DFT results

HSE06-D3(BJ)//r²SCAN+rVV10 gives the reaction O-Hf(NEt2)3* + H2O + H2O → O-Hf(NEt2)2(OH)* + HNEt2 + H2O (co-reactant's ligand exchange; following O-H* + Hf(NEt2)4 → O-Hf(NEt2)3* + HNEt2; the grafted Hf is bonded to one O and one OH of the surface) on hydroxylated (101) surface of α-cristobalite SiO2, 4.9 OH nm⁻², all single silanols (surface cell area 1.63 nm²) (remark: r2SCAN+rVV10 missed its lab check on barriers; a barrierless path may exist; a higher saddle may lie on the way; a lower path may exist; other bonds change too) a reverse barrier (from the adsorbed products) of 1.42 eV and an overall barrier (largest rise from any state to a later one, desorption included) of 0.72 eV.
ωB97X-D3(BJ) gives gaseous AlCl2(NiPr2) (name: dichloro(diisopropylamido)aluminium) a Al-Cl distance (center to ligand) of 2.088 Å, a Al-N distance of 1.755 Å, a Cl-Al-Cl angle of 116 degrees, a smallest Cl-Al-N angle of 120 degrees and a largest Cl-Al-N angle of 124 degrees.
r²SCAN predicts that a Ga atom (neighbours O at 1.82, 1.83 and 1.86 Å; nearest metal Zn at 3.18 Å; 1.84 Å from the defect) at an O vacancy (charge +1; the missing O was bonded to 2 Ga and 1 Zn; nearest metals Ga at 1.8 Å, Ga at 2.0 Å, Zn at 2.5 Å, Zn at 3.1 Å and In at 3.3 Å) in amorphous InGaZnO4 (cooled at 270 K/ps) (remark: not checked against measurements; a learned potential made the glass; this method's Ga and In couplings were 30 to 70% too small in two measured radicals; the isotropic part lacks core polarization; this form is never the stable one in HSE06) has an isotropic ⁶⁹Ga hyperfine coupling of 824 MHz, a principal ⁶⁹Ga hyperfine value (smallest in size) of 782 MHz, a principal ⁶⁹Ga hyperfine value (middle in size) of 783 MHz and a principal ⁶⁹Ga hyperfine value (largest in size) of 907 MHz.
ωB97X-D3(BJ) gives the complex formed between Si(OCH3)3(CH2CH2CH3) and Si(OH)2(OSiH3)2 before they react in the gas phase to yield Si(OCH3)2(CH2CH2CH3)(OSi(OH)(OSiH3)2) and CH3OH (singlet; second reactant: a molecular model of a geminal silanol; surface modeled: silica) a Si-O distance (bond that the reaction breaks) of 1.65 Å, a Si-O Mayer bond order (bond that the reaction breaks) of 1.07, a H-O distance (bond that the reaction breaks) of 0.97 Å, a H-O Mayer bond order (bond that the reaction breaks) of 0.91, a Si-O distance (bond that the reaction forms) of 3.73 Å and a Si-O Mayer bond order (bond that the reaction forms) of 0.00.